Computed values

- BeCN2 (I-42d), oxygen substitutional on nitrogen: DD-RSH-CAM transition level ε(+1/-1) measured from the VBM 3.87 eV, transition level ε(+1/-1) measured down from the CBM 3.38 eV
- SbO2F (Cc), self-trapped hole: r2SCAN polaron self-trapping energy 0.87 eV, energy level above the valence band maximum 2.10 eV, distortion energy E_dist 1.23 eV, activation energy for hopping 0.30 eV
- CoV2O10P2(0 1 0) (P21/c), terminated by O over V, from the bulk band edges: HSE06 VBM depth below vacuum 8.95 eV
- ZnCa(0 1 0) (Cmcm), terminated by Ca over Zn: r2SCAN work function φ 2.62 eV
- AlBi2Se2BrCl4(0 0 1) (P-1), terminated by half a layer of Cl over Al, 2 Cl, half a layer of Cl and Se: r²SCAN+rVV10 Δz of surface Cl (positive away from the slab center) -0.09 Å
- Gd0.75Dy0.25VO3 (Pnma), randomly substituted solid solution: r²SCAN+U formation energy per atom -3.26 eV per atom
- Ga4SiO8 (C2/m), Ga on Si's site: r²SCAN with HSE06 band edges (remark: further charges may be stable) number of unpaired electrons in the 0 charge state 1, number of unpaired electrons in the -1 charge state 0.00
- H-LaBO3, zirconium substitutional on lanthanum, in the growth regime where the defect forms most readily: r²SCAN with HSE06 band edges (remark: further charges may be stable) defect formation energy with EF halfway between the VBM and CBM 0.60 eV
- Sr3Ag2 (R-3), (0001) surface, ending in half a plane of Sr over 3 Sr: r2SCAN work function φ 2.62 eV
- IrMgLi2(1 1 0) (P-43m), terminated by Li over Li2Mg2Ir2 and, on the other side, terminated by Li4Mg2Ir2 over Li: r2SCAN γ_avg 1.10 J/m2, mean tensile surface stress averaged over in-plane directions 0.4 N/m
- thoreaulite (Ta2SnO6), native tantalum interstitial, in the growth regime where the defect forms most readily: r²SCAN with HSE06 band edges (remark: further charges may be stable) defect formation energy with EF halfway between the VBM and CBM 3.59 eV
- ScCuOSe(1 0 2) (P4/nmm), terminated by CuO over Se: r2SCAN surface energy 0.65 J/m2
- BaVO5SeF(1 0 0) (Pbca), terminated by O over V: r2SCAN half the trace of the surface stress tensor (tensile positive) 0.2 N/m
- C14H16N2O8Zn(1 1 0) (P-1), terminated by 2 H (out of 3 H) over H, from the bulk band edges: r²SCAN+rVV10 conduction band minimum below the vacuum level 3.85 eV
- Pt2Si1.5Sn1.5 (P63/mmc), random alloy: r2SCAN formation energy per atom -0.47 eV per atom
- Al2MgS4 (Pnma), magnesium antisite on the aluminum site, on the 4a site, fractional coordinates 0, 0, 0: r²SCAN with HSE06 band edges (remark: further charges may be stable) acceptor ionization energy (0/-1) 0.77 eV, transition level ε(0/-1) measured down from the CBM 3.29 eV
- Ca6K2Si4O15 (P2/c), vacant calcium site, Wyck. 2e, frac. coords 0 0.7 0.25, defect's lowest-energy growth limit: r²SCAN with HSE06 band edges (remark: further charges may be stable) defect formation energy with EF halfway between the VBM and CBM -0.33 eV
- ZrCuKSe3 (Cmcm), copper antisite on the zirconium site, in the growth regime where the defect forms most readily: r²SCAN with HSE06 band edges (remark: further charges may be stable) defect formation energy with EF halfway between the VBM and CBM 0.48 eV
- Ti4GeSi7 (I212121), isolated Ru solute atom: r2SCAN (remark: it replaces Ti; with a chemical potential of -1.54 eV for the replaced atom) heat of solution with respect to the pure elemental solute -1.04 eV
- Sc0.5Zr0.5N (Fm-3m), random alloy: r2SCAN (remark: Its Zr was calculated without spin, though such an ion may have a moment. In our three tests the state with spin was the lower, so these values may be a wrong state's) formation energy per atom -2.10 eV per atom
- AgYSe2 (P212121), holmium substitutional on yttrium, in the growth regime where the defect forms most readily: r²SCAN with HSE06 band edges defect formation energy with EF halfway between the VBM and CBM 0.10 eV
- As2S1.125Se1.875 (P21/c), random alloy: HSE06 calculated VBM–CBM gap 2.20 eV
- α-quartz SiO2, carbon substitutional on silicon adjacent to a vacant oxygen site: HSE06 (remark: C_Si–v_O(+2) may not be converged) spin magnetic moment in the +2 charge state 0 μ_B
- In5PdLa(1 0 0) (P4/mmm), terminated by LaPdIn2 over 3 In: r2SCAN work function φ 3.60 eV
- CuErGe(10-10) (P63mc), terminated by CuGe over 2 Er: r2SCAN work function φ 4.53 eV
- GaVCo2(1 1 1) (Fm-3m), terminated by V over Co and, on the other side, terminated by Co over Ga: r2SCAN γ_avg 2.91 J/m2, mean tensile surface stress averaged over in-plane directions 2.1 N/m
- WAl4 (Cm), (021) surface, ending in Al over Al and WAl2 and, on the other side, ending in Al over Al and Al: r2SCAN γ_avg 1.55 J/m2, mean tensile surface stress averaged over in-plane directions 1.7 N/m
- Ga2AuCuO4(10-10) (P-6m2), terminated by AuO2 over 2 Ga and, on the other side, terminated by CuO2 over 2 Ga: r2SCAN γ_avg 0.89 J/m2, energy of occupied surface states above the valence band maximum 0.19 eV, mean tensile surface stress averaged over in-plane directions 2.0 N/m
- half-Heusler RhZrSb, arsenic substitutional on antimony, in the growth regime where the defect forms most readily: r²SCAN with HSE06 band edges defect formation energy with EF halfway between the VBM and CBM 0.22 eV
- Sn2Sc6O(1 1 0) (Fm-3m), terminated by Sc2Sn2O over 4 Sc: r2SCAN work function φ 3.42 eV
- ScAl3C3 (P63/mmc), C vacancy, site 4f at 1/3 2/3 0.09, in the growth that favours it most: r²SCAN with HSE06 band edges (remark: further charges may be stable) defect formation energy with EF halfway between the VBM and CBM 0.75 eV
- AgBiP2S6 (P-1), F on S's site, site 2i at 0.18 0.82 0.08, in the growth that favours it most: r²SCAN+rVV10 with HSE06 band edges defect formation energy with EF halfway between the VBM and CBM 0.56 eV